Ag2 Ba2 Sn1 (#15) by DFT-PBEsol -> mean atomic volume 29.4 Å^3/atom
Ag1 As1 Li2 S4 (#121), (1 0 0) surface plane, 13.9 Å film by sX-LDA -> calculated VBM–CBM gap 1.90 eV
copper zinc tin sulphide (Cu2ZnSnS4) (#82), Ir incorporated on the Sn sublattice, 1 in 4 by DFT-HSE06 (remark: doubtful) -> net spin magnetisation per cell 1 μ_B, maximum local spin moment 0.584 μ_B
Ba1 Cs1 H6 Ir1 (#216), neutral Ba interstitial, 72-atom cell by HSEsol -> calculated largest Eg near the Fermi energy 3.597 eV, net spin magnetisation per cell 2 μ_B, maximum local spin moment 0.088 μ_B
Ni3Cu2Ga (P-3m1) by DFT-HSE06 (remark: doubtful: it includes the strain energy of another functional's geometry) -> enthalpy of formation -0.14 eV/atom
Hf1 S2 Sn1 Te2 (#164), neutral H at an interstitial site, 24-atom cell by optB88-vdW -> DOS within ~0.4 eV of EF 0.284 states/eV per atom
Ag4 Au1 Cu1 Te8 V2 (#119) by rSCAN (remark: doubtful: it includes the strain energy of another functional's geometry) -> enthalpy of formation -0.23 eV/atom
Ni4 Si4 Zr3 (#71) by DFT-r2SCAN -> mass per unit volume 6.618 g/cc, average nearest-neighbour interatomic distance 2.461 Å, unit cell dimension a 3.856 Å, b-axis length 6.366 Å, lattice parameter c 12.69 Å, average nearest-neighbor distance around Si (CN = 6) 2.466 Å
BaPdCuSb2 (P4/nmm), (100) surface, 7.0 Å film by TM (remark: doubtful: it includes the strain energy of another functional's geometry) -> specific surface energy 0.91 J/m2
Cd4SnS3Te2 (R3m) by DFT-r2SCAN -> mean atomic volume 24.1 Å^3/atom
Ta2NbIn2S6 (C2), P substituting for S, 1 in 18 by DFT-PBEsol -> DOS within ~0.4 eV of EF 0.342 states/eV per atom
Pt2 Si2 Zr1 (#129), neutral Zr on the Pt site (5-fold site), 40-atom cell by DFT-PBEsol -> DOS within ~0.4 eV of EF 0.471 states/eV per atom
Nb2Cr3Fe (R-3m) by DFT-HSE06 -> DOS within ~0.4 eV of EF 0.382 states/eV per atom, spin polarisation near the Fermi level 18.30 %, maximum local spin moment 3.042 μ_B
Sn4OF6 (P212121), (001) surface, 8.0 Å film by DFT-HSE06 -> average nearest-neighbour interatomic distance 2.068 Å, height difference between the highest and lowest nuclei in the film 8.209 Å, closest atom–atom distance 1.997 Å
Ba1 Mg2 Mn1 Se4 (#63), neutral Kr at an interstitial site, 32-atom cell by DFT-r2SCAN -> net spin magnetisation per cell 0.000 μ_B, maximum local spin moment 4.301 μ_B
C40 chromium disilicide, Ca incorporated on the Cr sublattice, 1 in 9 by mBJ (remark: doubtful) -> net spin magnetisation per cell 0.371 μ_B, maximum local spin moment 0.095 μ_B
N5 Ta3 W2 (#38), neutral vacant N site (site 3 of 5), 50-atom cell, from the pure elements by DFT-HSE06 (remark: doubtful: it includes the strain energy of another functional's geometry) -> defect formation enthalpy ΔHf 2.40 eV
Se1 Te1 Zn2 (#8), (0 1 0) surface plane, 4.1 Å film by DFT (LDA) (remark: doubtful: it includes the strain energy of another functional's geometry) -> specific surface energy 0.37 J/m2
Ca2 Ga1 Ir2 Si1 (#99), neutral H at an interstitial site, 24-atom cell, from the pure elements by DFT-r2SCAN -> defect formation enthalpy ΔHf -0.42 eV
Fe3 Ge1 Pb2 (#187) by DFT-PBEsol -> enthalpy of formation 0.19 eV/atom
diindium pentatelluride(II), 2D sheet, 3 layers by vdW-DF-cx -> average electron effective mass 0.27 m₀
Al1 Nb1 O5 Sr1 (#15), neutral Sr interstitial, 32-atom cell, from the pure elements by PET-OMat-S (machine-learned potential) -> defect formation enthalpy ΔHf 0.73 eV
In1 S2 Te1 (#166), (10-10) surface plane, 4.4 Å film by DFT-PBEsol -> work function φ 5.22 eV
Mo1 V1 (#227), (1 1 0) surface plane, 12.9 Å film by DFT-HSE06 (remark: doubtful: it includes the strain energy of another functional's geometry) -> specific surface energy 3.06 J/m2